Computed values

We ran r2SCAN + defect scattering theory on NiSi in Pnma (remark: not checked against measurements; this defect holds the excess only above a site fraction of about 2e-08 at 400 °C) and found that its off-stoichiometry residual resistivity coefficient per at.% Ni excess, for Ni atoms occupying Si sites at low defect concentration is 10.5 μΩ-cm.
When NiSi2 in Fm-3m is calculated with PBEsol + defect scattering theory (remark: not checked against measurements; this defect holds the excess only below a site fraction of about 7e-06 at 400 °C; the real crystal may never be dilute in its defects), the off-stoichiometry residual resistivity coefficient per at.% Ni excess, for Ni-rich material with V_Si vacancies at low defect concentration is 36.9 μΩ-cm.